DFT results

Within optB88-vdW on rev-vdW-DF2 geometries, an ordered monolayer of the alkyne C6H10 (Ge-H* + R-C≡CH → Ge-CH=CHR*, R = butyl) on Ge(111) with every atop Ge site capped by one H atom (molecules packed at 4.81 per nm², 2 to a cell) (remark: this kind of calculation missed its lab check; such changes were mostly too negative) is found to have a coating-induced vacuum level shift without band bending of -1.08 eV.
Cr on Y's site in YAG (Y3Al5O12) (Ia-3d) was studied in r²SCAN, where its unpaired electron count at charge +2 equals 1, its unpaired electron count at charge +1 equals 2, its unpaired electron count at charge 0 equals 3, its unpaired electron count at charge -1 equals 4, its Cr local moment for q = +2 (PAW sphere) equals 1.48 μ_B and its Cr local moment for q = +1 (PAW sphere) equals 2.06 μ_B.
Within PBE0-D3(BJ) on r²SCAN+rVV10 geometries, the reaction Si-O + HCl → Si-Cl + H-O of one molecule with one Si-O bond in glassy Hf$_{2}$Si$_{2}$O$_{5}$N$_{2}$ (one bond selected for low E$_{TS}$, r = 1.61 Å, θ(Si–O–Si) = 176°, nearest neighbors of attacked Si: 3 O and 1 N, of leaving O: 2 Si) (remark: the same calculation in r2SCAN+rVV10 missed its lab check on reaction energies; a learned potential made the glass; the search is unsure in glasses with a metal; the attacked bond doesn't fully break) is found to have an E(product) − E(empty glass) − E(free molecule) of 0.22 eV.
the exchange reaction CrO$_{2}$Cl$_{2}$(g) + SiH$_{2}$I$_{2}$(g) → CrO$_{2}$ClI(g) + SiH$_{2}$ClI(g) was studied in PBE0-D3(BJ)//ωB97X-D3(BJ) (remark: not checked against measurements), where its ΔH‡ (298 K, singlet path, vs. separated reactants) equals 90.1 kJ mol⁻¹.
Within r²SCAN ΔSCF on r²SCAN+rVV10 geometries, a C atom (in C9H17N2Zr; bonded to 3 H and N; one of 4 alike) of the adsorbed product of the step ZrCp(NMe2)3 → Zr(C5H5)(NMe2)2* + NMe2* on bare (100) face of TiN (adsorption density 0.86 nm⁻²) (remark: not checked against measurements; the program warned about the relaxation's electronic state; the product may have lower forms; the hole is probably overscreened in this small cell) is found to have a C 1s XPS chemical shift vs. C bonded to 3 H and N in gas-phase CpZr[N(CH3)2]3 (adsorbate-free surface work function added) of -1.63 eV and a final-state (screening) part of the C 1s shift (relative to C bonded to 3 H and N in gaseous ZrCp(NMe2)3, after adding the adsorbate-free surface's work function) of -1.98 eV.
The ligand transfer O* + TiF4 → O-TiF3* + F*, which hands F to a top Al atom (originally bonded to 3 O) on bare amorphous Al2O3 (1.11 nm² cell) was studied in rev-vdW-DF2//r²SCAN+rVV10 (remark: not checked against measurements; a higher saddle may lie on the way; one patch of a glass that a learned potential made), where its ΔE‡ relative to the adsorbed state equals 0.51 eV and its saddle-point energy relative to the separated reactants equals -1.83 eV.
Within r²SCAN+rVV10, the band of the antisymmetric Si-N stretch of N bonded to Hf and two Si (one mode per cell) at the reacting site after the step N-HfCl3* + N2H4 → N-HfCl2(NHNH2)* + HCl (earlier: HfCl4 binds at N-H and loses Cl as HCl) on β-Si3N4(0001) with 6.0 NH2 and 6.0 NH per nm² (1.5 nm² cell) (remark: such values missed their lab check in r2SCAN+rVV10; the product may have lower forms) is found to have a harmonic frequency of 1053 1/cm and a ν̃_harm with H replaced by ²H of 1053 1/cm.
An In atom (bonded to 6 O; 2.99 Å from the defect) at interstitial H (charge -1; as H on metal; nearest metals In at 1.9 Å, In at 2.1 Å, Ga at 2.8 Å, In at 3.0 Å and Ga at 3.0 Å) in amorphous In-Ga-Zn oxide (In:Ga:Zn = 1:4:1) was studied in r²SCAN (remark: such values missed their lab check, which had only other elements; a learned potential made the glass; usually not the lowest form at this charge), where its ¹¹⁵In C_Q equals -179 MHz and its quadrupolar asymmetry equals 0.73.